scission of the Sn-O linkage in Sn(OH)3-OSn(OH)2CH3, a cluster model for a tin-oxo photoresist, by the OH⁻ anion in water, hydrolysis reaction, 3 additional explicit waters, etchant concentration 1 mol/L by LC-ωPBE-D3(BJ)/SMD//B3LYP-D4 (remark: this method missed its lab check; includes the metal's uptake of water; the metal may hold too few waters; forms with a further bridge, which can be much lower, were left out) → Gibbs energy of the reactant complex relative to the separated reactants (25 °C) -91.0 kJ/mol, Gibbs energy of the transition state relative to the separated reactants (Sn-O breaks, 25 °C) -54.9 kJ/mol, Gibbs energy of the product complex relative to the separated reactants (25 °C) -72.8 kJ/mol
W–O bond cleavage in WO2(OH)-OWO2OH (a cluster model of WO3) by aqueous NH2OH attacking through its O atom, 3 additional explicit H₂O, etchant at 1 mol L⁻¹, path starting with binding of the new group at the metal center by PBE0-D3(BJ)/SMD//B3LYP-D4 (remark: this method missed its lab check; includes the metal's uptake of water; the metal may hold too few waters; forms with a further bridge, which can be much lower, were left out) → Gibbs energy of the reactant complex relative to the separated reactants (25 °C) -56.6 kJ/mol, Gibbs energy of the first transition state relative to the separated reactants (W-O forms and H transfer, 25 °C) -27.7 kJ/mol, Gibbs energy of the intermediate relative to the separated reactants (with the bond whole and a new group other than water on the metal, 25 °C) -54.5 kJ/mol, Gibbs energy of the second transition state relative to the separated reactants (W-O breaks, 25 °C) -17.1 kJ/mol, Gibbs energy of the product complex relative to the separated reactants (25 °C) -24.4 kJ/mol
hydrolytic cleavage of the Si-O linkage of Si(CH2NH2)(OH)2-OSiH3 by water, assisted by H3PO4(aq) (cluster model, low-k film or silane monolayer), explicit solvation by 3 further H2O, 1 mol dm⁻³ etchant, by an associative mechanism by PBE0-D3(BJ)/SMD//B3LYP-D4 (remark: this method missed its lab check) → Gibbs energy of the reactant complex relative to the separated reactants (25 °C) -41.0 kJ/mol, Gibbs energy of the first transition state relative to the separated reactants (Si-O forms, 25 °C) 4.0 kJ/mol, Gibbs energy of the first intermediate relative to the separated reactants (adduct, 25 °C) 1.5 kJ/mol, Gibbs energy of the second transition state relative to the separated reactants (H transfer, 25 °C) 13.3 kJ/mol, Gibbs energy of the second intermediate relative to the separated reactants (adduct, 25 °C) 11.1 kJ/mol, Gibbs energy of the third transition state relative to the separated reactants (Si-O breaks and H transfer, 25 °C) 16.3 kJ/mol
the aqueous cleavage of the Hf-O bond of Hf(OH)F2-OHf(OH)3 (a cluster model of HfO2) by F⁻, 3 further explicit waters, etchant at 1 mol/L, a path on which the metal first binds the new group by PBE0-D3(BJ)/SMD//B3LYP-D4 (remark: this method missed its lab check; includes the metal's uptake of water; the metal may hold too few waters; forms with a further bridge, which can be much lower, were left out) → Gibbs energy of the reactant complex relative to the separated reactants (25 °C) -65.1 kJ/mol, Gibbs energy of the first transition state relative to the separated reactants (Hf-F forms, 25 °C) -51.7 kJ/mol, Gibbs energy of the intermediate relative to the separated reactants (with the bond whole and a new group other than water on the metal, 25 °C) -130.7 kJ/mol, Gibbs energy of the second transition state relative to the separated reactants (Hf-O breaks, 25 °C) -63.7 kJ/mol, Gibbs energy of the product complex relative to the separated reactants (25 °C) -88.8 kJ/mol
aqueous-phase hydrolysis of the Al-O linkage by water in the Al(OH)F(H2O)-OAl(OH)2(H2O) cluster representing Al2O3, hydrolysis in pure H₂O, 3 explicit waters in addition to the reactants by ωB97M-V/SMD//B3LYP-D4 (remark: this method missed its lab check; includes the metal's uptake of water; the metal may hold too few waters; forms with a further bridge, which can be much lower, were left out) → Gibbs energy of the reactant complex relative to the separated reactants (25 °C) -25.2 kJ/mol, Gibbs energy of the product complex relative to the separated reactants (25 °C) -12.0 kJ/mol
Ge-Si bond oxidation by H2O2 + NH3 in water (SiGe, cluster model GeH2(OH)-SiH3), 3 extra explicit H2O, preassociated etchant at 1 mol/L, multistep oxidation by LC-ωPBE-D3(BJ)/SMD//B3LYP-D4 (remark: this method missed its lab check) → Gibbs energy of the reactant complex relative to the separated reactants (25 °C) 23.6 kJ/mol, Gibbs energy of the first transition state relative to the separated reactants (Si-O forms, 25 °C) 56.1 kJ/mol, Gibbs energy of the intermediate relative to the separated reactants (with the bond whole, 25 °C) 47.4 kJ/mol, Gibbs energy of the second transition state relative to the separated reactants (Ge-O forms, Ge-Si breaks, O-O breaks and 2 H transfers, 25 °C) 100.9 kJ/mol, Gibbs energy of the product complex relative to the separated reactants (25 °C) -417.7 kJ/mol
the aqueous cleavage of the Ge-Ge bond of Ge(OGeH3)2(GeH3)-GeH3 (a cluster model of germanium under its native oxide) by water, 3 further explicit waters, in pure water, associative path by ωB97M-V/SMD//B3LYP-D4 (remark: this method missed its lab check) → Gibbs energy of the reactant complex relative to the separated reactants (25 °C) 12.5 kJ/mol, Gibbs energy of the first intermediate relative to the separated reactants (adduct, 25 °C) 102.6 kJ/mol, Gibbs energy of the second transition state relative to the separated reactants (Ge-Ge breaks, 25 °C) 138.5 kJ/mol, Gibbs energy of the second intermediate relative to the separated reactants (with the bond broken and a new group on the center, 25 °C) 127.1 kJ/mol, Gibbs energy of the product complex relative to the separated reactants (25 °C) -2.4 kJ/mol
Si-Si bond of the silicon cluster model SiH3-SiH3 undergoing oxidation by H2O2 in aqueous solution, no further explicit waters, etchant at 1 mol/L, one-step oxidation by ωB97M-V/SMD//B3LYP-D4 (remark: this method missed its lab check) → Gibbs energy of the reactant complex relative to the separated reactants (25 °C) 22.9 kJ/mol, Gibbs energy of the transition state relative to the separated reactants (2 Si-O bonds form, Si-Si breaks and O-O breaks, 25 °C) 159.9 kJ/mol, Gibbs energy of the product complex relative to the separated reactants (25 °C) -490.0 kJ/mol
aqueous-phase hydrolysis of the Si-Ge linkage by H3O⁺ in the SiH3-GeH3 cluster representing SiGe, 1 M etchant, +3 explicit H2O, direct reaction, no adduct formed by ωB97M-V/SMD//B3LYP-D4 (remark: this method missed its lab check; probably too high, as the hydronium must stay beside the bond) → Gibbs energy of the reactant complex relative to the separated reactants (25 °C) 33.7 kJ/mol, Gibbs energy of the transition state relative to the separated reactants (Si-O forms, Si-Ge breaks and 2 H transfers, 25 °C) 158.7 kJ/mol, Gibbs energy of the product complex relative to the separated reactants (25 °C) -14.5 kJ/mol
the aqueous oxidation of the Si-Si bond of SiH2F-SiH3 (a cluster model of silicon) by H2O2 with HCl, 3 further explicit waters, etchant at 1 mol/L, its parts already together, one-step oxidation by ωB97M-V/C-PCM//B3LYP-D4 (remark: this method missed its lab check) → Gibbs energy of the reactant complex relative to the separated reactants (25 °C) 26.8 kJ/mol, Gibbs energy of the transition state relative to the separated reactants (3 Si-O bonds form, Si-Si breaks, O-O breaks and 2 H transfers, 25 °C) 102.1 kJ/mol, Gibbs energy of the product complex relative to the separated reactants (25 °C) -524.0 kJ/mol
reaction of the In2O3 model cluster In(OH)2(H2O)-OIn(OH)2(H2O) with HF2⁻ and NH4⁺ in water that breaks the In–O bond, reactants plus 3 explicit H2O, preformed etchant complex conc. 1 M, incoming group attaches to the metal first by LC-ωPBE-D3(BJ)/SMD//B3LYP-D4 (remark: this method missed its lab check; includes the metal's uptake of water; the metal may hold too few waters; forms with a further bridge, which can be much lower, were left out) → Gibbs energy of the reactant complex relative to the separated reactants (25 °C) -70.6 kJ/mol, Gibbs energy of the first intermediate relative to the separated reactants (with the bond whole and a new group other than water on the metal, 25 °C) -81.1 kJ/mol, Gibbs energy of the second transition state relative to the separated reactants (In-F forms, 25 °C) -52.3 kJ/mol, Gibbs energy of the second intermediate relative to the separated reactants (with the bond whole and a new group other than water on the metal, 25 °C) -84.1 kJ/mol, Gibbs energy of the third transition state relative to the separated reactants (In-O breaks, 25 °C) -51.6 kJ/mol
cleavage of the Al–Sb bond by H3PO4 in water for the AlCl2(H2O)-SbH2 cluster model of AlSb, 3 additional explicit H₂O, etchant at 1 mol L⁻¹, path starting with binding of the new group at the metal center by PBE0-D3(BJ)/SMD//B3LYP-D4 (remark: this method missed its lab check; includes the metal's uptake of water; the metal may hold too few waters) → Gibbs energy of the reactant complex relative to the separated reactants (25 °C) -5.4 kJ/mol, Gibbs energy of the first transition state relative to the separated reactants (Al-O forms and H transfer, 25 °C) 19.5 kJ/mol, Gibbs energy of the intermediate relative to the separated reactants (with the bond whole and a new group other than water on the metal, 25 °C) -38.1 kJ/mol, Gibbs energy of the second transition state relative to the separated reactants (Al-Sb breaks and 2 H transfers, 25 °C) 8.0 kJ/mol, Gibbs energy of the product complex relative to the separated reactants (25 °C) -92.8 kJ/mol
F⁻-mediated splitting of SiH2(GeH3)-GeH3 (SiGe model cluster) at its Si–Ge bond under aqueous conditions, 1 extra explicit H2O, 1 M etchant, associative mechanism by r²SCAN-D4/SMD//B3LYP-D4 (remark: this method missed its lab check; with so few waters the separated reactants lie too high, so the etchant seems too reactive) → Gibbs energy of the reactant complex relative to the separated reactants (25 °C) 26.8 kJ/mol, Gibbs energy of the first transition state relative to the separated reactants (Si-F forms, 25 °C) 27.9 kJ/mol, Gibbs energy of the first intermediate relative to the separated reactants (adduct, 25 °C) 2.4 kJ/mol, Gibbs energy of the second intermediate relative to the separated reactants (with the bond broken and a new group on the center, 25 °C) 24.7 kJ/mol, Gibbs energy of the third intermediate relative to the separated reactants (with the bond broken and a new group on the center, 25 °C) 29.4 kJ/mol, Gibbs energy of the fourth transition state relative to the separated reactants (H transfer, 25 °C) 31.9 kJ/mol
F⁻-assisted aqueous-phase H2O2 oxidation of Si-H in SiF3-H, 3 extra explicit H2O, preassociated etchant at 1 mol/L, multistep oxidation by PBE0-D3(BJ)/SMD//B3LYP-D4 (remark: this method missed its lab check) → Gibbs energy of the reactant complex relative to the separated reactants (25 °C) 21.4 kJ/mol, Gibbs energy of the first intermediate relative to the separated reactants (adduct, 25 °C) 2.4 kJ/mol, Gibbs energy of the second transition state relative to the separated reactants (Si-O forms and H transfer, 25 °C) 28.4 kJ/mol, Gibbs energy of the second intermediate relative to the separated reactants (adduct, 25 °C) 6.7 kJ/mol, Gibbs energy of the third transition state relative to the separated reactants (Si-O breaks, 25 °C) 12.3 kJ/mol, Gibbs energy of the third intermediate relative to the separated reactants (adduct, 25 °C) -3.8 kJ/mol
Si-N bond-breaking reaction in wet etching of silicon nitride (modeled as a Si(NHSiH3)(NH2)2-NHSiH3 cluster) by aqueous HF2⁻ with NH4⁺, associative mechanism, 3 additional explicit waters, preformed etchant complex at 1 mol/L by ωB97M-V/SMD//B3LYP-D4 (remark: this method missed its lab check) → Gibbs energy of the reactant complex relative to the separated reactants (25 °C) 16.4 kJ/mol, Gibbs energy of the first transition state relative to the separated reactants (Si-F forms, 25 °C) 17.1 kJ/mol, Gibbs energy of the first intermediate relative to the separated reactants (adduct, 25 °C) -44.6 kJ/mol, Gibbs energy of the second transition state relative to the separated reactants (H transfer, 25 °C) -24.6 kJ/mol, Gibbs energy of the second intermediate relative to the separated reactants (adduct, 25 °C) -29.3 kJ/mol, Gibbs energy of the third transition state relative to the separated reactants (Si-F forms, 25 °C) -3.8 kJ/mol
aqueous oxidation of the Si-As bond of SiH2(OH)-AsH2 (a cluster model of arsenic-doped silicon) by ClO⁻, etchant conc. 1 M, single-step oxidation, 3 added explicit H₂O by ωB97M-V/SMD//B3LYP-D4 (remark: this method missed its lab check) → Gibbs energy of the reactant complex relative to the separated reactants (25 °C) 18.1 kJ/mol, Gibbs energy of the transition state relative to the separated reactants (Si-O forms, As-O forms, Si-As breaks and O-Cl breaks, 25 °C) 35.5 kJ/mol, Gibbs energy of the product complex relative to the separated reactants (25 °C) -352.4 kJ/mol
the aqueous oxidation of the Si-H bond of Si(SiH3)2F-H (a cluster model of silicon) by ClO⁻, 3 further explicit waters, etchant at 1 mol/L, multistep oxidation by LC-ωPBE-D3(BJ)/SMD//B3LYP-D4 (remark: this method missed its lab check) → Gibbs energy of the reactant complex relative to the separated reactants (25 °C) 22.9 kJ/mol, Gibbs energy of the intermediate relative to the separated reactants (adduct, 25 °C) 1.4 kJ/mol, Gibbs energy of the second transition state relative to the separated reactants (H-O forms, Si-H breaks and O-Cl breaks, 25 °C) 77.2 kJ/mol, Gibbs energy of the product complex relative to the separated reactants (25 °C) -396.1 kJ/mol
the aqueous cleavage of the Ge-H bond of Ge(GeH3)(SiH3)2-H (a cluster model of SiGe) by OH⁻, 3 further explicit waters, etchant at 1 mol/L, direct path with no adduct by LC-ωPBE-D3(BJ)/SMD//B3LYP-D4 (remark: this method missed its lab check) → Gibbs energy of the reactant complex relative to the separated reactants (25 °C) 33.1 kJ/mol, Gibbs energy of the transition state relative to the separated reactants (Ge-O forms, Ge-H breaks and H transfer, 25 °C) 137.6 kJ/mol, Gibbs energy of the product complex relative to the separated reactants (25 °C) 31.6 kJ/mol
aqueous oxidation of the SiHF-Si back bond at an edge site of an H-capped Si10 cluster modelling silicon (100), by H2O2 with NH3, 3 extra explicit H2O, preassociated etchant at 1 mol/L, multistep oxidation by PBE0-D3(BJ)/SMD//B3LYP-D4 (remark: this method missed its lab check) → Gibbs energy of the reactant complex relative to the separated reactants (25 °C) 31.2 kJ/mol, Gibbs energy of the intermediate relative to the separated reactants (adduct, 25 °C) 8.1 kJ/mol, Gibbs energy of the second transition state relative to the separated reactants (Si-O forms, Si-Si breaks, O-O breaks and H transfer, 25 °C) 15.1 kJ/mol, Gibbs energy of the product complex relative to the separated reactants (25 °C) -471.5 kJ/mol
H3PO4-promoted aqueous hydrolysis of the Si-Si bond of SiH2F-SiH3 (Si cluster model), explicit solvation by 3 further H2O, 1 mol dm⁻³ etchant, by an associative mechanism by r²SCAN-D4/SMD//B3LYP-D4 (remark: this method missed its lab check) → Gibbs energy of the reactant complex relative to the separated reactants (25 °C) 26.6 kJ/mol, Gibbs energy of the first transition state relative to the separated reactants (Si-O forms and H transfer, 25 °C) 86.6 kJ/mol, Gibbs energy of the first intermediate relative to the separated reactants (adduct, 25 °C) 56.3 kJ/mol, Gibbs energy of the second intermediate relative to the separated reactants (with the bond broken and a new group on the center, 25 °C) 82.1 kJ/mol, Gibbs energy of the product complex relative to the separated reactants (25 °C) -82.1 kJ/mol
the aqueous cleavage of the Si-Si bond of SiH3-SiH3 (a cluster model of silicon) by water, 2 further explicit waters, in pure water, direct path with no adduct by PBE0-D3(BJ)/SMD//B3LYP-D4 (remark: this method missed its lab check) → Gibbs energy of the reactant complex relative to the separated reactants (25 °C) 21.3 kJ/mol, Gibbs energy of the transition state relative to the separated reactants (Si-O forms, Si-Si breaks and H transfer, 25 °C) 141.5 kJ/mol, Gibbs energy of the product complex relative to the separated reactants (25 °C) -38.3 kJ/mol
wet chemical oxidation of the In-P bond in InP (cluster model In(OH)2(H2O)-PH2) by aqueous Br2, multistep oxidation in 1 M etchant with 3 extra explicit solvent waters by r²SCAN-D4/SMD//B3LYP-D4 (remark: this method missed its lab check; includes the metal's uptake of water; the metal may hold too few waters) → Gibbs energy of the reactant complex relative to the separated reactants (25 °C) -4.7 kJ/mol, Gibbs energy of the first intermediate relative to the separated reactants (with the bond whole and no new group other than water on the metal after the oxidant has split, 25 °C) -167.2 kJ/mol, Gibbs energy of the second intermediate relative to the separated reactants (with the bond whole and no new group other than water on the metal after the oxidant has split, 25 °C) -184.4 kJ/mol, Gibbs energy of the third transition state relative to the separated reactants (In-P breaks, 25 °C) -168.2 kJ/mol, Gibbs energy of the product complex relative to the separated reactants (25 °C) -296.3 kJ/mol
the aqueous cleavage of the Si-Cl bond of Si(SiH3)3-Cl (a cluster model of silicon after a halogen's etch) by acid hydrolysis with H3O⁺, 2 further explicit waters, etchant at 1 mol/L, associative path by DLPNO-CCSD(T)/CBS//B3LYP-D4 plus ωB97M-V/SMD solvation (remark: this method missed its lab check; probably too high, as the hydronium must stay beside the bond) → Gibbs energy of the reactant complex relative to the separated reactants (25 °C) 36.5 kJ/mol, Gibbs energy of the intermediate relative to the separated reactants (adduct, 25 °C) 81.6 kJ/mol, Gibbs energy of the product complex relative to the separated reactants (25 °C) 78.1 kJ/mol
silicon cluster Si(SiH3)2(OH)-H: Si-H cleavage by aqueous HF2⁻ with NH4⁺, associative mechanism, 3 additional explicit waters, preformed etchant complex at 1 mol/L by PBE0-D3(BJ)/SMD//B3LYP-D4 (remark: this method missed its lab check) → Gibbs energy of the reactant complex relative to the separated reactants (25 °C) 20.8 kJ/mol, Gibbs energy of the first transition state relative to the separated reactants (Si-F forms and 2 H transfers, 25 °C) 60.9 kJ/mol, Gibbs energy of the intermediate relative to the separated reactants (adduct, 25 °C) 40.5 kJ/mol, Gibbs energy of the second transition state relative to the separated reactants (Si-H breaks and H transfer, 25 °C) 61.4 kJ/mol, Gibbs energy of the product complex relative to the separated reactants (25 °C) -53.4 kJ/mol